Simulation summary

compound  symmetry  system  method  remark  result
rutile SnO2  P4_2/mnm  Br diffusing interstitially, path: the lowest for long-range travel along one line, charge +1  r2SCAN meta-GGA  a rival form or path lies close; not checked against measurements  migration barrier at a hydrostatic volumetric strain of -1.5% 0.400 eV; migration barrier at a hydrostatic volumetric strain of +1.5% 0.431 eV; migration barrier Em (ε_biaxial = +2%, (001) plane) 0.211 eV; diffusion barrier for the most favourable orientation under uniaxial [100] loading, strain -1% 0.436 eV; diffusion barrier for the most favourable orientation under uniaxial [100] loading, strain +1% 0.399 eV
(CH3)3CNH2* dissociation to CH3C(CH2)(CH3)NH2* and H* on Ru(0001) with 1.9 preadsorbed methylcyclopentadienyl groups per nm²  -  surface cell area 1.59 nm²  harmonic transition-state theory on optB88-vdW//rev-vdW-DF2  the same calculation in rev-vdW-DF2 missed its lab check on clean surfaces' barriers; may be too fast, as any rise to the separated fragments isn't counted  log10 of the rate constant of the forward reaction in s⁻¹ at 200 °C 5.0; log10 of the rate constant of the forward reaction in s⁻¹ at 300 °C 6.3; log10 of the rate constant of the forward reaction in s⁻¹ at 400 °C 7.2
interstitial Si near the interface of HfO2/SiO2 on Si(001)  -  1.3 Å into the amorphous HfO2 from interface 2, the first interface of SiO2 with HfO2, bonded to 1 Hf + 3 O at charge +2, bonded to 3 O + 1 Si at charge 0  TASK  one site in one model; shallow levels aren't counted; includes a wider rearrangement of the stack; its depth differs with its charge  ground-state charge state in the p-type limit (EF at the Si VBM) 2 e; most stable charge state for a Fermi level at the Si conduction-band edge 0.00 e
theta-Al2O3  -  Al-site Hf paired with an interstitial H atom, charge +1, spin 1/2, on the Al site with 6 O at a mean 1.93 Å, about Cs symmetry, nucleus: O with 3 Al at 1.77 to 1.88 Å, 2.88 Å from the atom with the most spin  r2SCAN on HSE06 geometries  this charge is never the stable one; in a test radical the isotropic part was over 25% off the all-electron value  isotropic ¹⁷O HFCC -55.9 MHz; anisotropic part b of the ¹⁷O hyperfine interaction (A∥ = a_iso + 2b) -6.36 MHz
thermal ALD of CuAl on Al/Cu-terminated η2-CuAl(001) (axes b < c < a) from Cu(dmap)2, then Al(N(CH3)2)3, then H2  -  doses: 10 Pa for 2 s then 100 Pa for 10 s then 100 Pa for 10 s, with 5 s purges, dmap: 1-dimethylamino-2-propoxide  a mean-field microkinetic model on optB88-vdW//rev-vdW-DF2 (worse than guessing on published processes)  this model missed its lab check; growth from the precursor alone may be false; the precursor already loosens a ligand as it lands; the model has no sink for the precursor's carbon, so any that stays limits growth; saturation is unsure, as dense layers rebuild the surface; unlimited, CVD-like growth from an endless supply of gas, off the film's composition, with solid C favoured; the co-reactant alone keeps depositing its own metal; the cycles swing, perhaps falsely, and their mean is taken  net Al growth per cycle at 200 °C 13 atoms/nm²; net Cu growth per cycle at 200 °C 0.46 atoms/nm²
(Be, W) co-doped anatase TiO2 (1 Be_Ti + 1 W_Ti in 16 f.u.)  -  stress-free P1 structure, lowest-energy arrangement identified  HSE06 on r2SCAN+rVV10 geometries  not checked against measurements  calculated band-gap energy 3.59 eV
bare, unpassivated (10-10) GaN  -  surface Ga atom (bonded to 3 N, and to As of the adsorbate; 0.1 Å below the adsorbate-free surface's top heavy atom) beside intact adsorbed AsH3, coverage = 1.01/nm2  PBEsol ΔSCF on r2SCAN+rVV10 geometries  its lab check passed, but had no case like this  gallium 2p3/2 core-electron binding energy shift (ΔCEBE) from the same level in the substrate 0.39 eV
MoSi2  I4/mmm  cleavage fracture on a (001) plane decorated with Cu_Mo substitutional defects, C11b structure, Cu sheet of 2.44 nm⁻² or 1 per 4 primitive surface cells, uncharged cell, fracture plane between atomic layers spaced 1.33 Å, Si outermost on each face  r2SCAN+rVV10 on r2SCAN geometries  not checked against measurements  change in relaxed cleavage energy per copper atom (energy of segregation from the crystal to the cleaved surface, negative means embrittlement) -2.21 eV; relaxed (W_sep − W_sep,pure)/W_sep,pure -15.8 %; Griffith work of fracture after relaxation (both fracture surfaces together) 4.61 J m-2
wurtzite AlN  P6_3mc  Al-site Cr, charge -1, spin 2, about C3v symmetry, nucleus: Al with 4 N at 1.83 to 1.91 Å, 3.12 Å from the atom with the most spin, mean of 6 alike  HSE06 hybrid DFT  the isotropic part lacks core polarization  smallest-magnitude principal component of A(²⁷Al) 3.19 MHz; intermediate-magnitude principal value of the ²⁷Al hyperfine tensor 3.80 MHz; largest-magnitude principal component of A(²⁷Al) 5.17 MHz
amorphous In-Ga-Zn-O (In:Ga:Zn = 3:2:1)  -  O atom (bonded to 4 In; 3.33 Å from the defect) at an O vacancy (charge 0; the missing O was bonded to 3 In; nearest metals In at 1.9 Å, In at 1.9 Å, In at 2.5 Å, In at 3.0 Å and Ga at 3.4 Å)  HSE06 on r2SCAN geometries  such values missed their lab check; a learned potential made the glass  ¹⁷O C_Q -2.11 MHz
gaseous Ru(PF3)5  -  name: pentakis(trifluorophosphine)ruthenium  binary-encounter-Bethe (BEB) theory on Hartree-Fock orbitals with an ωB97M-V threshold  not checked against measurements  maximum total electron-impact ionization cross section 28.0 Å²; electron energy at the peak of the ionisation cross section 114 eV
zircon-type HfSiO4  -  Hf-site La paired with Hf-site La, 0 charge state, S = 1, near-C1 symmetry  DD-PBE0 on HSE06 geometries  the defect's images may have set the spin's place  net unpaired spin on all hafnium atoms combined -0.03 electrons; net unpaired spin on all lanthanum atoms combined 0.03 electrons; net unpaired spin on all oxygen atoms combined 2.04 electrons; net unpaired spin on all silicon atoms combined -0.04 electrons
gaseous nOctSH  -  name: 1-octanethiol  G0W0@ωB97X-D3(BJ)//ωB97X-D3(BJ)  -  binding energy of occupied level 13, counted from the highest, with levels of like energy grouped 14.9 eV; binding energy of occupied level 14, counted from the highest, with levels of like energy grouped 15.8 eV; binding energy of occupied level 15, counted from the highest, with levels of like energy grouped 16.5 eV; binding energy of occupied level 16, counted from the highest, with levels of like energy grouped 19.2 eV; binding energy of occupied level 17, counted from the highest, with levels of like energy grouped 19.3 eV; binding energy of occupied level 18, counted from the highest, with levels of like energy grouped 19.6 eV
amorphous In-Zn-O with In:Zn = 1:3  -  O atom (bonded to 4 Zn; 3.76 Å from the defect) at an O vacancy (charge +2; the missing O was bonded to 4 Zn; nearest metals Zn at 2.2 Å, Zn at 2.4 Å, Zn at 2.5 Å, Zn at 2.8 Å and Zn at 3.5 Å)  LAK on r2SCAN geometries  such values missed their lab check; a learned potential made the glass  ¹⁷O C_Q 2.10 MHz
amorphous In-Zn oxide (In:Zn = 1:5)  -  O atom (bonded to 4 Zn; 2.59 Å from the defect) at an O vacancy holding two H (charge 0; as two H on metals; the missing O was bonded to 4 Zn; nearest metals Zn at 1.7 Å, Zn at 2.0 Å, Zn at 2.1 Å, Zn at 2.6 Å and In at 3.1 Å)  r2SCAN meta-GGA  not checked against measurements; a learned potential made the glass; with the core hole its sign may differ  initial-state oxygen 1s core-electron binding energy minus its mean value in the film without defects 0.38 eV; initial-state contribution to the O 1s binding energy shift, referenced to the same atom with no defect present 0.05 eV
polar orthorhombic Hf0.5Zr0.5O2 (space group 29) with cation-site Mg at 6.25% and compensating O vacancies on 3.12% of the O sublattice  -  ε = -2% (biaxial), (111) film, Hf15Zr15Mg2O62 SQS supercell, uniform P reversal, oxygen moving across the cation planes via a Pbcm structure  HSE06 on r2SCAN+rVV10 geometries  not checked against measurements  ΔEsw (switching barrier) 165.7 meV per formula unit
interstitial H near the interface of Al2O3 on cation-terminated In0.5Ga0.5As(001)  -  0.1 Å into the amorphous Al2O3 from interface 1, the upper cation-terminated (001) face of In0.5Ga0.5As against Al2O3, bonded to 1 O at charge +1, bonded to 1 O at charge -1  HISS  one site in one model; the H stays a proton, with its electrons on the stack's own atoms; the same calculation in HSE06 missed its lab check  effective correlation energy U_eff at charge state 0 -0.40 eV
*Rh(CH2CHCH2)(CO)2 → *Rh(CH2CHCH)(CO)2 + *H on CH2CHCH2*-precovered Rh(111), 2.0 CH2CHCH2* nm⁻²  -  surface cell area 1.01 nm²  harmonic transition-state theory on RPBE//rev-vdW-DF2  may be too fast, as any rise to the separated fragments isn't counted  log10 of the rate constant of the forward reaction in s⁻¹ at 200 °C 3.1; log10 of the rate constant of the forward reaction in s⁻¹ at 300 °C 4.8; log10 of the rate constant of the forward reaction in s⁻¹ at 400 °C 6.0; log₁₀ of the reaction probability per gas-surface collision at 300 °C, without blocking by the layer -3.8
tetragonal (P42/nmc) HfO2 supercell with 6.25 La atoms per 100 cation sites and 1.56 compensating vacancies per 100 O sites, with the dopants filling consecutive cation planes stacked along [001] of the polar phase  -  Hf30La2O63 periodic cell, no epitaxial constraint, relaxed lattice  r2SCAN meta-GGA  the same calculation in r2SCAN+rVV10 missed its lab check; the tetragonal cell is distorted, and is tetragonal only on average; linear only in small fields  mean strain-clamped static permittivity, electronic plus ionic 44.7; lowest principal static κ at fixed strain 25.3; middle eigenvalue of the static dielectric tensor at fixed strain 29.9; maximum principal value of the clamped static dielectric tensor (constant strain) 78.9
wet-etch step in which aqueous HF2⁻ and NH4⁺ together break the Si-N bond of the SiCN model Si(CH3)2(NH2)-NHSiH3  -  associative route in 1 M pre-associated etchant with 3 extra explicit solvent waters  B3LYP-D4/C-PCM  this method missed its lab check; probably overstates the barrier, as another protonated group would leave first; ωB97M-V's Si-N barriers are far below those from measured etch rates  free-energy increase ΔG at 25 °C between the two states identified by ωB97M-V as setting the barrier 29.4 kJ mol⁻¹
baddeleyite (ZrO2)  -  interstitial C atom, total magnetic moment 0 μB for q = +4 and 1 μB for q = +3, metastable configuration at q = +3  DD-r2SCAN + one-dimensional multiphonon theory with HSE06 coupling  one charge is never the lowest (negative U); the host also self-traps holes; the repulsion is overstated; such values missed their lab check badly, and real capture can be far faster  hole trapping cross-section at 300 K, direct multiphonon mechanism, trap charge +3 before capture 6.2e-24 cm²
rhombohedral perovskite LaAlO3  -  Al-site Si paired with an Al monovacancy, minimum-energy configuration at every charge state  HSE06 hybrid DFT  rough, as the host's stress is far from linear; not checked against measurements  relaxation volume in charge state -2 with the Fermi level at the valence band maximum 4.0 Å^3; charge-state -2 relaxation volume, Fermi level pinned to the conduction band edge 6.9 Å^3; slope of defect formation energy vs. (001) biaxial tensile strain, charge state -2, Fermi level at VBM -71 meV/%; strain derivative of the defect formation energy for uniaxial stress along [100] (tensile strain positive), charge state -2, EF at the VBM, minimum over defect orientations -23 meV/%; max. dE_f/dε over orientations (uniaxial stress ∥ [100], tensile ε > 0, q = -2, EF = E_VBM) -2 meV/%
amorphous In-Ga-Zn-O (In:Ga:Zn = 1:1:4)  -  O atom (bonded to 1 Ga and 3 Zn; 3.20 Å from the defect) at an O vacancy (charge +2; the missing O was bonded to 1 In, 1 Ga and 2 Zn; nearest metals Zn at 2.1 Å, Zn at 2.3 Å, Ga at 2.3 Å, In at 2.6 Å and Ga at 2.9 Å)  LAK on r2SCAN geometries  such values missed their lab check; a learned potential made the glass  ¹⁷O C_Q -2.63 MHz
amorphous In-Zn-O with In:Zn = 1:2  -  O atom (bonded to 2 In and 1 Zn at 2.03 to 2.13 Å), sample 6, generated by quenching, no defect introduced  HSE06 on r2SCAN geometries  such values missed their lab check; a learned potential made the glass  ¹⁷O C_Q -4.36 MHz
amorphous In-Ga-Zn-O (In:Ga:Zn = 10:1:1)  -  O atom (bonded to 2 In, 1 Ga and 1 Zn; 2.52 Å from the defect) at interstitial H (charge -1; as H on metal; nearest metals In at 1.9 Å, In at 2.2 Å, Ga at 2.9 Å, Zn at 2.9 Å and In at 3.1 Å)  LAK on r2SCAN geometries  such values missed their lab check; a learned potential made the glass; usually not the lowest form at this charge  ¹⁷O C_Q 2.67 MHz
Ca-for-W substitution in a freestanding 2H-phase WS2 monolayer  -  -  rev-vdW-DF2  a lower bound, as the guest's own compounds aren't counted; not checked against measurements  E_form of the neutral defect, W-rich, Ca reference: fcc bulk 2.62 eV; E_form of the neutral defect, S-rich, Ca reference: fcc bulk 0.13 eV
amorphous SiO2 with 4.1 F per nm²  -  ligand transfer F* + GaCl3 → Cl* + GaFCl2, which hands Cl to a top Si atom (originally bonded to 3 O and 1 F), 1.45 nm² cell  rev-vdW-DF2//r2SCAN+rVV10  r2SCAN+rVV10 missed its lab check on barriers; one patch of a glass that a learned potential made; the surface is metastable, as it has a lower form  activation barrier relative to the adsorbed state 1.19 eV; transition state energy with respect to the separated reactants 0.66 eV; ETS − E_products(ads) 0.48 eV; overall activation energy with desorption included, taken as the largest climb from any state to a later one 1.40 eV
Ir  Fm-3m, cubic  (111) cleavage through a layer of substitutional Bi on Ir sites, 3.91 Bi atoms/nm² (1 per 4 primitive surface cells), charge-neutral supercell, cleaved between atomic layers 2.22 Å apart, Bi on the relaxed cleavage surface  r2SCAN meta-GGA  -  work function φ (of the face with Bi) 4.16 eV
hydroxylated bixbyite Y2O3(111) substrate with 3.1 × 10¹⁴ bridging OH groups/cm²  -  surface Y atom (bonded to 6 O, and to O of the adsorbate; 1.2 Å below the adsorbate-free surface's top heavy atom) beside reacted MoO2Cl2 (split into ClMoO2 (on O and Y) and Cl (on Y)), coverage = 0.52/nm2  HSE06 ΔSCF on r2SCAN+rVV10 geometries  its lab check passed, but had no case like this; other products may be lower; less sure for a transition metal in a compound  yttrium 3d5/2 core-electron binding energy shift (ΔCEBE) from the same level in the substrate 0.42 eV
c-In2O3  -  O-site Se, total magnetic moment 0 μB for q = +6 and 1 μB for q = +5  HISS  it has rearranged away from the named sites; one charge is never the lowest (negative U); an unsure charge correction; from an extrapolated curve; such values missed their lab check  energy released on relaxing charge state +5 from the equilibrium geometry of charge state +6 to its own 2.36 eV
zinc-blende GaAs  -  antisite Ga on the As sublattice paired with an As monovacancy, charge 0, spin 1/2, about C1 symmetry, nucleus: Ga with 3 As at 2.50 to 2.63 Å and 1 Ga at 2.80 Å, 5.2 Å from the atom with the most spin  HSE06 hybrid DFT  the isotropic part lacks core polarization  ⁶⁹Ga isotropic hyperfine coupling -62.4 MHz; ⁶⁹Ga anisotropic hyperfine parameter b (A∥ = a + 2b) -1.22 MHz
clean β-Si3N4(0001) surface  -  surface N atom (bonded to 2 Si, and to C of the adsorbate; 0.2 Å below the adsorbate-free surface's top heavy atom; one of 3 alike) beside intact adsorbed W(CO)6, coverage = 0.67/nm2  PBEsol ΔSCF on r2SCAN+rVV10 geometries  its lab check passed, but had no case like this; the surface is metastable, as it has a lower form  N 1s BE (vs. E_vac of the adsorbate-free surface, one-point calibration to experiment) 403.61 eV; nitrogen 1s core-electron binding energy shift (ΔCEBE) from the same level in the substrate 0.79 eV